| Crystal | Symmetry | Case | Functional | Remark | Result |
|---|---|---|---|---|---|
| zinc-blende GaAs | F-43m, no. 216 | vacancy–silicon defect pair (V_Ga–Si_Ga), charge -1, spin 1/2, about C1 symmetry, nucleus: As with 4 Ga at 2.45 to 2.48 Å, 4.08 Å from the atom with the most spin | PBEsol on HSE06 geometries | - | spin-up minus spin-down electron count in the atom's Voronoi cell 0.038 electrons |
| HfZrO4 | Pc | N on O's site next to Y on Zr's site, polar orthorhombic phase, Hf and Zr in alternate (001) planes, charge +1, spin 1/2, on the O site with 2 Hf and 1 Zr at a mean 2.11 Å, about C1 symmetry, nucleus: Hf with 6 O at 2.01 to 2.20 Å and 1 N at 2.16 Å, 2.16 Å from the atom with the most spin | PBEsol on HSE06 geometries | - | spin-up minus spin-down electron count in the atom's Voronoi cell -0.010 electrons |
| orthorhombic HfO2 | Pca2_1, no. 29 | zirconium–yttrium defect pair (Zr_Hf–Y_Hf), charge 0, spin 1/2, about C1 symmetry, nucleus: Hf with 7 O at 2.02 to 2.22 Å, 2.2 Å from the atom with the most spin | HSE06 hybrid DFT | the electron may be partly the host's own | spin-up minus spin-down electron count in the atom's Voronoi cell -0.019 electrons; s-projected spin magnetization within the atom's PAW sphere -0.001 electrons; PAW-sphere p spin population of the atom -0.001 electrons; integrated d spin density inside the atomic PAW sphere -0.018 electrons |
| diamond-cubic Ge | - | copper at a substitutional site (Cu_Ge), at the measured lattice, charge 0, spin 1/2, about Cs symmetry, nucleus: Ge with 1 Cu at 2.36 Å and 3 Ge at 2.43 to 2.48 Å, 2.36 Å from the atom with the most spin, mean of 2 alike | PBEsol on HSE06 geometries | probably depends on the cell's size; sensitive to the k-mesh | spin-up minus spin-down electron count in the atom's Voronoi cell 0.079 electrons |
| wurtzite AlN | P63mc | B on Al's site next to Y on Al's site, charge -1, spin 1/2, about Cs symmetry, nucleus: Y with 5 N at 2.16 to 2.62 Å, part of the defect, 3.17 Å from the atom with the most spin | r2SCAN on HSE06 geometries | - | spin-up minus spin-down electron count in the atom's Voronoi cell 0.026 electrons |
| zinc-blende GaP | F-43m, no. 216 | oxygen–cadmium defect pair (O_P–Cd_Ga), charge -1, spin 1/2, about C3v symmetry, nucleus: P with 4 Ga at 2.36 to 2.40 Å, 2.4 Å from the atom with the most spin, mean of 6 alike | PBEsol on HSE06 geometries | this charge is never the stable one; probably depends on the cell's size | spin-up minus spin-down electron count in the atom's Voronoi cell 0.024 electrons |
| 4H-SiC | - | rhenium-for-silicon substitution (Re_Si), 4H polytype, charge +2, spin 1/2, on the quasi-cubic site of Si, about C1 symmetry, nucleus: Si with 4 C at 1.87 to 1.94 Å, 3.18 Å from the atom with the most spin | PBEsol on HSE06 geometries | - | spin-up minus spin-down electron count in the atom's Voronoi cell 0.015 electrons |
| monoclinic ZrO2 | P2_1/c, no. 14 | scandium–germanium defect pair (Sc_Zr–Ge_Zr), charge 0, spin 1/2, about C1 symmetry, nucleus: Sc with 6 O at 2.05 to 2.28 Å, part of the defect, 2.85 Å from the atom with the most spin | DD-PBE0 on HSE06 geometries | a lower, rearranged state exists | spin-up minus spin-down electron count in the atom's Voronoi cell 0.003 electrons |
| diamond (C) | - | beryllium at a substitutional site (Be_C), charge 0, spin 1, about Cs symmetry, nucleus: C with 4 C at 1.50 to 1.55 Å, 1.5 Å from the atom with the most spin, mean of 2 alike, the higher in isotropic coupling's size of 2 such | r2SCAN on HSE06 geometries | - | spin-up minus spin-down electron count in the atom's Voronoi cell 0.009 electrons |
| cubic InP | F-43m, no. 216 | cadmium–cadmium defect pair (Cd_In–Cd_In), charge -1, spin 1/2, about C2v symmetry, nucleus: In with 4 P at 2.55 to 2.57 Å, 6.4 Å from the atom with the most spin, mean of 2 alike | DD-PBE0 on HSE06 geometries | probably depends on the cell's size | spin-up minus spin-down electron count in the atom's Voronoi cell 0.007 electrons |
| hafnon (HfSiO4) | - | vacancy–silicon defect pair (V_O–Si_Hf), charge -1, spin 1/2, about C1 symmetry, nucleus: Si with 3 O at 1.74 to 1.76 Å, part of the defect and with the most spin | PBEsol on HSE06 geometries | - | spin-up minus spin-down electron count in the atom's Voronoi cell 0.582 electrons |
| bixbyite Y2O3 | - | hydrogen–hydrogen defect pair (H_i–H_i), charge -1, spin 1/2, about C3 symmetry, nucleus: Y with 6 O at 2.26 to 2.32 Å and 1 H at 2.46 Å, 2.46 Å from the atom with the most spin, mean of 3 alike | DD-PBE0 on HSE06 geometries | this charge is never the stable one | spin-up minus spin-down electron count in the atom's Voronoi cell -0.003 electrons |
| β-Si3N4 | - | hafnium–carbon defect pair (Hf_Si–C_Si), charge -3, spin 1/2, about C1 symmetry, nucleus: Si with 4 N at 1.77 to 1.91 Å and 1 C at 1.93 Å, 1.93 Å from the atom with the most spin | PBEsol on HSE06 geometries | - | spin-up minus spin-down electron count in the atom's Voronoi cell 0.016 electrons |
| Si2N2O | Cmc21 | F on O's site next to P on Si's site, charge -1, spin 1/2, about C1 symmetry, nucleus: Si with 1 O at 1.63 Å and 3 N at 1.70 to 1.73 Å, 4.7 Å from the atom with the most spin | r2SCAN on HSE06 geometries | this charge is never the stable one | spin-up minus spin-down electron count in the atom's Voronoi cell 0.012 electrons |
| α-quartz SiO2 | P3_221, no. 154 | iridium interstitial defect (Ir_i), charge 0, spin 1/2, about C1 symmetry, nucleus: O with 2 Si at 1.63 to 2.03 Å and 1 Ir at 1.97 Å, 1.97 Å from the atom with the most spin | r2SCAN on HSE06 geometries | - | spin-up minus spin-down electron count in the atom's Voronoi cell 0.043 electrons |
| cassiterite (SnO2) | - | zinc–antimony defect pair (Zn_Sn–Sb_Sn), charge 0, spin 1/2, about Cs symmetry, nucleus: Sn with 6 O at 1.99 to 2.16 Å, 2.16 Å from the atom with the most spin | r2SCAN on HSE06 geometries | - | spin-up minus spin-down electron count in the atom's Voronoi cell -0.007 electrons |
| diamond cubic Si | Fd-3m, no. 227 | selenium–germanium defect pair (Se_Si–Ge_Si), charge +1, spin 1/2, about C3v symmetry, nucleus: Si with 3 Si at 2.34 to 2.35 Å and 1 Se at 2.51 Å, 4.21 Å from the atom with the most spin, mean of 3 alike | HSE06 hybrid DFT | probably depends on the cell's size | spin-up minus spin-down electron count in the atom's Voronoi cell 0.102 electrons; s-projected spin magnetization within the atom's PAW sphere 0.003 electrons; PAW-sphere p spin population of the atom 0.035 electrons |
| rutile TiO2 | - | rhodium-for-titanium substitution (Rh_Ti), charge +2, spin 3/2, about C2 symmetry, nucleus: O with 3 Ti at 1.93 to 1.99 Å, 4.5 Å from the atom with the most spin, mean of 4 alike | r2SCAN on HSE06 geometries | the ground state is unsure | spin-up minus spin-down electron count in the atom's Voronoi cell 0.012 electrons |
| hexagonal La2O3 | P-3m1 | Ge on La's site next to interstitial O, charge +2, spin 1/2, about C1 symmetry, nucleus: La with 7 O at 2.34 to 2.81 Å, 4.78 Å from the atom with the most spin | r2SCAN on HSE06 geometries | - | spin-up minus spin-down electron count in the atom's Voronoi cell 0.002 electrons |
| bixbyite In2O3 | Ia-3 | Mg on In's site next to Si on In's site, charge +1, spin 1/2, on the In site with 6 O at a mean 2.18 Å and the In site with 6 O at a mean 2.19 Å, about C1 symmetry, nucleus: Si with 4 O at 1.66 to 1.70 Å, part of the defect, 2.81 Å from the atom with the most spin | r2SCAN on HSE06 geometries | a lower, rearranged state exists | spin-up minus spin-down electron count in the atom's Voronoi cell -0.005 electrons |
| h-BN | P6_3/mmc, no. 194 | silicon–beryllium defect pair (Si_B–Be_B), at the measured lattice, charge -1, spin 1/2, about C1 symmetry, nucleus: Si with 3 N at 1.66 to 1.70 Å, part of the defect and with the most spin | HSE06 hybrid DFT | this charge is never the stable one | spin-up minus spin-down electron count in the atom's Voronoi cell 0.566 electrons; s-projected spin magnetization within the atom's PAW sphere 0.076 electrons; PAW-sphere p spin population of the atom 0.164 electrons; integrated d spin density inside the atomic PAW sphere 0.018 electrons |
| wurtzite GaN | - | manganese–germanium defect pair (Mn_Ga–Ge_Ga), charge 0, spin 5/2, about C1 symmetry, nucleus: Mn with 4 N at 2.06 to 2.11 Å, part of the defect and with the most spin | PBEsol on HSE06 geometries | - | spin-up minus spin-down electron count in the atom's Voronoi cell 4.349 electrons |